Calculated properties

Cu(BF4)F (P21/c) by r²SCAN+U+rVV10 (remark: without LO-TO splitting) → highest Γ-point phonon frequency 1181 1/cm
strontium gallate (SrGa2O4) (P21/m) by r²SCANh (remark: without LO-TO splitting) → highest Γ-point phonon frequency 640 1/cm